{"formula": "Pm-3m LaSn3(100) on P21/c HfO2(11-1)", "xc": "r²SCAN+rVV10 with HSE06 band edges", "remark": "this method failed a lab check: a barrier's change between two metals on one substrate", "electron injection barrier [eV]": 1.30, "hole injection barrier [eV]": 4.36}
{"formula": "Ca2Al2O5 (010) contacted by HoTl (110)", "xc": "r²SCAN+rVV10 with HSE06 band edges", "remark": "this method failed a lab check: a barrier's change between two metals on one substrate; 4f levels left out", "electron injection barrier [eV]": 1.60, "hole injection barrier [eV]": 3.69}
{"formula": "CsGeI3 (11-20) contacted by Al (110)", "xc": "r²SCAN+rVV10 with HSE06 band edges", "remark": "this method failed a lab check: a barrier's change between two metals on one substrate", "electron injection barrier [eV]": -0.0718, "hole injection barrier [eV]": 1.14}
{"formula": "cubic C (111) contacted by Yb (111)", "xc": "r²SCAN+rVV10 with HSE06 band edges", "remark": "this method failed a lab check: a barrier's change between two metals on one substrate", "electron injection barrier [eV]": 4.10, "hole injection barrier [eV]": 1.20}
{"formula": "Im-3m Fe(100) on F-43m ZnSe(100), fit 2", "xc": "r²SCAN+rVV10 with HSE06 band edges", "remark": "this method failed a lab check: a barrier's change between two metals on one substrate", "electron injection barrier [eV]": 1.12, "hole injection barrier [eV]": 1.22, "measured": "Fe on ZnSe: Schottky barrier for electrons 1.11 eV (300 K, n-type; average where reported values spread)"}
{"formula": "BiTaO4 (010) contacted by Nb (110)", "xc": "r²SCAN+rVV10 with HSE06 band edges", "remark": "this method failed a lab check: a barrier's change between two metals on one substrate", "electron injection barrier [eV]": 0.620, "hole injection barrier [eV]": 3.59}
{"formula": "interface between Ir (001) and LaAlO3 (10−14)", "xc": "r²SCAN+rVV10 with HSE06 band edges", "electron injection barrier [eV]": 2.27}
{"formula": "CaGa4O7 (110) contacted by Pt (100), fit 2", "xc": "r²SCAN+rVV10 with HSE06 band edges", "remark": "this method failed a lab check: a barrier's change between two metals on one substrate", "electron injection barrier [eV]": 1.73, "hole injection barrier [eV]": 2.76}
{"formula": "Ag(111) on HfO2(101) (tetragonal zirconia structure)", "xc": "r²SCAN+rVV10 with HSE06 band edges", "electron injection barrier [eV]": 2.13}
{"formula": "MgTiO3 (01-12) contacted by ZrMo2 (110)", "xc": "r²SCAN+rVV10 with HSE06 band edges", "remark": "this method failed a lab check: a barrier's change between two metals on one substrate", "electron injection barrier [eV]": 0.909, "hole injection barrier [eV]": 4.36}
{"formula": "InGaZnO4 (11-20) contacted by Bi3Se4 (0001)", "xc": "r²SCAN+rVV10 with HSE06 band edges", "remark": "this method failed a lab check: a barrier's change between two metals on one substrate", "electron injection barrier [eV]": 1.16, "hole injection barrier [eV]": 1.83}
{"formula": "interface between Ir (001) and ThO2 (110)", "xc": "r²SCAN+rVV10 with HSE06 band edges", "electron injection barrier [eV]": 3.41}
{"formula": "BeSe (110) contacted by ScPt (110)", "xc": "r²SCAN+rVV10 with HSE06 band edges", "remark": "this method failed a lab check: a barrier's change between two metals on one substrate", "electron injection barrier [eV]": 1.07, "hole injection barrier [eV]": 2.26}
{"formula": "SrGeTeO6 (0001) contacted by Ti (0001)", "xc": "r²SCAN+rVV10 with HSE06 band edges", "remark": "this method failed a lab check: a barrier's change between two metals on one substrate", "electron injection barrier [eV]": 0.628, "hole injection barrier [eV]": 4.62}
{"formula": "interface between Ni (111) and baddeleyite-type HfO2 (111)", "xc": "r²SCAN+rVV10 with HSE06 band edges", "electron injection barrier [eV]": 2.00, "measured": "Ni on HfO2: Schottky barrier for electrons 3.4 eV (ALD film on (100) Si, internal photoemission)"}
{"formula": "MgO2H2 (0001) contacted by WC (10-11)", "xc": "r²SCAN+rVV10 with HSE06 band edges", "remark": "this method failed a lab check: a barrier's change between two metals on one substrate", "electron injection barrier [eV]": 1.83, "hole injection barrier [eV]": 4.72}
{"formula": "monolayer arsenene on Ru(0001)", "xc": "r²SCAN+rVV10 with HSE06 band edges", "remark": "the sheet didn't stay whole; this method failed a lab check: a barrier's change between two contacts, against spectra", "electron injection barrier [eV]": 0.838, "hole injection barrier [eV]": 1.27}
{"formula": "MgGeAs2 (100) contacted by Ti2AlC (0001)", "xc": "r²SCAN+rVV10 with HSE06 band edges", "remark": "this method failed a lab check: a barrier's change between two metals on one substrate", "electron injection barrier [eV]": 0.815, "hole injection barrier [eV]": 0.698}
{"formula": "Ir(001) on BaF2(111) (fluorite structure)", "xc": "r²SCAN+rVV10 with HSE06 band edges", "electron injection barrier [eV]": 4.26}
{"formula": "rhombohedral LaAlO3 (0001) contacted by HfTe2 (0001)", "xc": "r²SCAN+rVV10 with HSE06 band edges", "remark": "this method failed a lab check: a barrier's change between two metals on one substrate", "electron injection barrier [eV]": 3.01, "hole injection barrier [eV]": 2.24}
{"formula": "AlWO4 (20-1) contacted by ScAl3 (110)", "xc": "r²SCAN+rVV10 with HSE06 band edges", "remark": "this method failed a lab check: a barrier's change between two metals on one substrate", "electron injection barrier [eV]": 0.309, "hole injection barrier [eV]": 2.02}
{"formula": "CdCl2 (0001) contacted by TiH2 (101)", "xc": "r²SCAN+rVV10 with HSE06 band edges", "remark": "this method failed a lab check: a barrier's change between two metals on one substrate", "electron injection barrier [eV]": 0.179, "hole injection barrier [eV]": 4.68}
{"formula": "Im-3m V(111) on R3m InGaZnO4(11-20)", "xc": "r²SCAN+rVV10 with HSE06 band edges", "remark": "this method failed a lab check: a barrier's change between two metals on one substrate", "electron injection barrier [eV]": -0.115, "hole injection barrier [eV]": 3.10}
{"formula": "cubic ZrO2 (111) contacted by Mg (0001)", "xc": "r²SCAN+rVV10 with HSE06 band edges", "remark": "this method failed a lab check: a barrier's change between two metals on one substrate", "electron injection barrier [eV]": 0.741, "hole injection barrier [eV]": 4.25, "measured": "Mg on ZrO2: Schottky barrier for electrons 2.6 eV (ALD film on (100) Si, internal photoemission)"}